DFT results

A Zn atom (neighbours O at 1.88, 1.91 and 1.96 Å; H at 1.57 Å; nearest metal Ga at 2.86 Å; 1.57 Å from the defect) at interstitial H (charge 0; as H on metal; nearest metals Zn at 1.6 Å, Ga at 3.5 Å, Ga at 4.1 Å, Ga at 4.2 Å and In at 4.4 Å) in amorphous InGaZnO4 of low density (4.75 g/cm³) was studied in LAK on r²SCAN geometries (remark: a learned potential made the glass; the isotropic part lacks core polarization; this form is never the stable one in HSE06), where its ⁶⁷Zn Fermi contact coupling constant equals -71.0 MHz, its principal ⁶⁷Zn HFCC (smallest in magnitude) equals -47.0 MHz, its intermediate-magnitude principal value of the ⁶⁷Zn hyperfine tensor equals -61.0 MHz and its ⁶⁷Zn hyperfine principal value (largest in magnitude) equals -105 MHz. A Zn atom (neighbours O at 1.95, 2.00, 2.05 and 2.29 Å; nearest metal Ga at 2.75 Å; 1.85 Å from the defect) at an O vacancy (charge +1; the missing O was bonded to 1 Ga and 3 Zn; nearest metals Ga at 1.8 Å, Zn at 1.9 Å, Zn at 2.1 Å, Zn at 2.6 Å and Ga at 3.1 Å) in amorphous In-Ga-Zn-O (In:Ga:Zn = 1:3:6) was studied in HSE06 on r²SCAN geometries (remark: not checked against measurements; a learned potential made the glass; the isotropic part lacks core polarization; this form is never the stable one in HSE06), where its ⁶⁷Zn Fermi contact coupling constant equals 232 MHz, its principal ⁶⁷Zn HFCC (smallest in magnitude) equals 223 MHz, its intermediate-magnitude principal value of the ⁶⁷Zn hyperfine tensor equals 225 MHz and its ⁶⁷Zn hyperfine principal value (largest in magnitude) equals 248 MHz.